Computed values

When As on O's site in HfZrO4 (Cmmm) (on the 4g site with 1 Hf + 2 Zr neighbours at a mean 2.10 Å) is calculated with DD-RSH-CAM, the shortest As–O bond length, q = +7 is 1.70 Å and the As displacement from the ideal lattice site, charge state +7 is 1.88 Å.